We ran MACE-MPA-0 (machine-learned potential) on L12-ordered PtFe3 ((110) in-plane biaxial strain of +1.2%) and found that its lowest zone-centre optic mode frequency (negative when imaginary) is 122.6 cm⁻¹.